Simulation summary

SevenNet-l3i5 (machine-learned potential) run on magnesium gallium telluride (MgGa2Te4) (space group I422, no. 97), at p = 4 GPa finished: volume = 27.0 Å³/atom